Simulation summary

We ran RPBE//rev-vdW-DF2 on the reaction Pt(CH2CHCH2)* + O* → Pt(CH2CCH2)* + OH* on Pt(111) and found that its activation barrier from the separately adsorbed reactants is 1.62 eV.
When In on Ga's site in Ga3AlP4 [P-43m] (an ordered alloy, with the pure elements as reservoirs) is calculated with rev-vdW-DF2 with HSE06 band edges (remark: not checked against measurements), the formation energy with Fermi level in mid gap is 0.65 eV and the most stable charge with Fermi level in mid gap is 0.00 e.
When the band of the bend of CH bonded to two C and Co (the 6th highest in wavenumber of 6 such; 4 modes per cell) at the reacting site after the step CoCp(CO)2 → Co(C5H5)(CO)* + CO* on clean Ir(111) (supercell cross-section 1.0 nm²) is calculated with rev-vdW-DF2 (remark: such values missed their lab check in r2SCAN+rVV10; the product may have lower forms), the harmonic wavenumber (intensity-weighted mean) is 826 cm-1.
When an ordered monolayer of the carboxylic acid C8H8O2 (R-COOH → RCOO* + ½ H2, R = benzyl) on clean W(110) (areal density 4.72 nm⁻², 2-molecule supercell) is calculated with BEEF-vdW on rev-vdW-DF2 geometries (remark: not checked against measurements), the work function of the uncoated surface is 5.06 eV.
We ran r2SCAN+rVV10//rev-vdW-DF2 on the reaction NiCp2* → Ni(Cp)* + (Cp)* on Al-terminated Ni2Al3(10-11) (remark: this method puts whole depositions too far uphill) and found that its reaction energy (each species adsorbed separately) is -3.32 eV.
When the band of the O-H stretch of weakly hydrogen-bonded OH bonded to two Hf (one mode per cell) at the reacting site before the step O-H* + O-MoO2Cl* → (O)2MoO2* + HCl (earlier: MoO2Cl2 binds at O-H and loses Cl as HCl) on hydroxylated m-HfO₂(001) (7.6 μ-OH per nm²) (supercell cross-section 1.1 nm²) is calculated with r2SCAN+rVV10 (remark: such values missed their lab check in r2SCAN+rVV10), the harmonic wavenumber is 3733 cm-1 and the harmonic wavenumber with D in place of H is 2718 cm-1.
We ran DD-RSH-CAM on Ti on Ge's site in diamond-cubic Ge [Fd-3m] (remark: an unsure finite-size correction; spin-orbit coupling matters here, and is left out; less sure for a partly filled d or f shell; this method missed its lab check) and found that its transition level above valence band (0/-1) is 0.27 eV and its transition level below conduction band (0/-1) is 0.44 eV. Measurements on Ge (Fd-3m) find a defect level above the valence band of 0.028 eV (for Ti, single acceptor, 0/-, substitutional, corrected for Poole-Frenkel effect, DLTS) and a defect level above the valence band of 0.028 eV (for Ti, single acceptor 0/-, substitutional, corrected for Poole-Frenkel effect, DLTS).
When Clᵢ in zircon (ZrSiO₄) (in the most stable geometry along its diffusion pathway) is calculated with r2SCAN meta-GGA (remark: a rival form or path lies close; not checked against measurements), the relaxation volume (charge +1, Fermi level at the valence band top) is 11.8 Å³ and the relaxation volume (charge +1, Fermi level at the conduction band bottom) is 16.2 Å³.
When an isolated Sb atom adsorbed at the B-type ledge of Rh(111) (triangular microfacet geometry) is calculated with transition-state theory on PBEsol (remark: the same calculation in r2SCAN+rVV10 missed its lab check on barriers), the rate per path of hopping along the step's foot (25 °C) is 23 s⁻¹, the rate per path of hopping along the step's foot (100 °C) is 3500 s⁻¹, the rate per path of hopping along the step's foot (250 °C) is 1.1e+06 s⁻¹ and the rate per path of hopping along the step's foot (400 °C) is 2.6e+07 s⁻¹.
When a free-standing 0.98 nm diameter [100] nanowire of PtSi [Pnma] (28 atoms per repeat, as Pt14Si14, 300 K, current along the wire) is calculated with r2SCAN meta-GGA (remark: not checked against measurements; partly reconstructed from the ideal cut), the ballistic conductance (Fermi level shifted by -0.2 eV) is 3.96 G₀, the ballistic conductance (Fermi level shifted by -0.1 eV) is 3.68 G₀, the ballistic conductance (Fermi level shifted by +0.1 eV) is 3.30 G₀ and the ballistic conductance (Fermi level shifted by +0.2 eV) is 3.54 G₀.
When a regular Si-Si bond with added NH near the interface of SiO2 on relaxed Si0.25Ge0.75(001) (0.7 angstroms inside the Si₀.₂₅Ge₀.₇₅ from interface 2) is calculated with HISS (remark: one site in one model; a lower structure may be missing; not checked against measurements), the passivation reaction energy (negative if exothermic) exchanging atoms with N2 molecules and H2 molecules (Fermi level at mid-gap of Si0.25Ge0.75) is -1.50 eV and the passivation reaction energy (negative if exothermic) from NH3, releasing H2 (Fermi level at mid-gap of Si0.25Ge0.75) is -0.28 eV.
We ran LAK on r2SCAN geometries on an O atom (bonded to 2 Ga and 2 Zn at 1.90 to 2.09 Å) in amorphous Ga-Zn oxide (Ga:Zn = 2:1) (defect-free, quenched sample 8) (remark: such values missed their lab check; a learned potential made the glass) and found that its quadrupole coupling C_Q of ¹⁷O is -2.05 MHz.
When the dissociation of adsorbed Si₂H₆ into adsorbed SiH₃SiH₂ and H on the F-covered, Si-terminated TaSi₂(101̄2) surface (15.7 F nm⁻²) (cell cross-section 1.53 nm^2) is calculated with optB88-vdW//rev-vdW-DF2 (remark: the same calculation in rev-vdW-DF2 missed its lab check on clean surfaces' barriers; the layer has a lower arrangement that the search missed; the surface itself rearranges; counts from the reactant's rearranged layer; the search may have missed a lower arrangement of the layer; may include a further rebuilding of the surface; it binds differently on the clean surface; the clean surface's value is doubtful), the energy of the transition state less that on the clean surface, both relative to the gas is 1.29 eV.
When an O atom (bonded to 3 In at 2.07 to 2.21 Å) in amorphous form of In₂O₃ (non-defective cell, melt-quench realization 6) is calculated with LAK on r2SCAN geometries (remark: such values missed their lab check; a learned potential made the glass), the quadrupole coupling C_Q of ¹⁷O is 2.94 MHz.
We ran PBE0-D3(BJ)//ωB97X-D3(BJ) on the gas-phase dissociative electron attachment e⁻ + BPhCl2 → BCl2⁻ + Ph (remark: not checked against measurements) and found that its thermochemical threshold energy at 0 K is 3.80 eV.
When substitutional P on the Ta site in amorphous Ta₄N (site-averaged) is calculated with r2SCAN meta-GGA (remark: not checked against measurements; a learned potential made the glass; some hops don't start from their lowest state; some hops end in hardly any well; sites were chosen for an easy hop of the host's atom), the barrier to hop into a neighbouring Ta vacancy is 1.76 eV.